HgCd3Se4 (space group Pmn21), Li on Cd's site, site 2a at 0 0.83 0.5, in the growth that favours it most by r²SCAN+rVV10 with HSE06 band edges → formation energy with Fermi level in mid gap 0.39 eV
BaSrCu2Se2F2 (space group P4mm), Br on Se's site, site 1a at 0 0 0.5, in the growth that favours it most by r²SCAN with HSE06 band edges → formation energy with Fermi level in mid gap 1.81 eV
monoclinic SnCdCu2Se2S2 (space group C2, #5), tin vacancy (VSn), at the defect's most favorable μ limit by r²SCAN with HSE06 band edges (remark: further charges may be stable) → formation energy with Fermi level in mid gap 3.03 eV
scheelite-type strontium molybdate(VI), strontium vacancy (VSr), at the defect's most favorable μ limit by r²SCAN with HSE06 band edges (remark: further charges may be stable) → formation energy with Fermi level in mid gap 1.77 eV
Cu2HfTe2Se (space group C2/m), N on Se's site, in the growth that favours it most by r²SCAN with HSE06 band edges → formation energy with Fermi level in mid gap 1.38 eV
rhombohedral ordered Ga0.5Al0.5F3 (space group R-3, #148), fluorine self-interstitial (F_i), at the defect's most favorable μ limit by r²SCAN with HSE06 band edges → formation energy with Fermi level in mid gap 2.41 eV
orthorhombic ZnTmCsSe3 (space group Cmcm, #63), substitutional barium impurity at the cesium site (BaCs), at the defect's most favorable μ limit by r²SCAN+rVV10 with HSE06 band edges → formation energy with Fermi level in mid gap 0.55 eV
Ag2MgSiSe3S (space group Cm), Ag vacancy, in the growth that favours it most by r²SCAN with HSE06 band edges → formation energy with Fermi level in mid gap -0.08 eV
orthorhombic ordered BaSe0.8S0.2 (space group Immm, #71), selenium vacancy (VSe), Wyckoff position 4j (0.5, 0, 0.3), chemical potential limit giving the lowest defect formation energy by r²SCAN+rVV10 with HSE06 band edges (remark: further charges may be stable) → formation energy with Fermi level in mid gap -1.05 eV
Sr6Pd5O15 (space group C2), Cl on O's site, site 4c at 0.14 0.85 0.85, in equilibrium with the phases into which the crystal would decompose by r²SCAN with HSE06 band edges (remark: further charges may be stable) → formation energy with Fermi level in mid gap 1.54 eV
tetragonal Al2CuAgTe4 (space group I-42m, #121), silver on the copper site (AgCu), at the defect's most favorable μ limit by r²SCAN+rVV10 with HSE06 band edges → formation energy with Fermi level in mid gap 0.17 eV
In2Te2Se (space group Cc), Mg on In's site, site 4a at 0 0.09 0, in the growth that favours it most by r²SCAN+rVV10 with HSE06 band edges → formation energy with Fermi level in mid gap 0.83 eV
quartz-type boron arsenate, arsenic self-interstitial (As_i), at the defect's most favorable μ limit by r²SCAN with HSE06 band edges (remark: further charges may be stable) → formation energy with Fermi level in mid gap 5.38 eV
tetragonal sodium tetrahydridoborate (space group P42/nmc, #137), substitutional germanium impurity at the boron site (GeB), chemical potential limit: equilibrium with host decomposition phases by r²SCAN with HSE06 band edges → formation energy with Fermi level in mid gap 2.61 eV
ilmenite SnTiO3, tin on the titanium site (SnTi), at the defect's most favorable μ limit by r²SCAN+rVV10 with HSE06 band edges → formation energy with Fermi level in mid gap 0.66 eV
Mg2Si (space group Fm-3m), N on Si's site, in the growth that favours it most by r²SCAN with HSE06 band edges → formation energy with Fermi level in mid gap 2.58 eV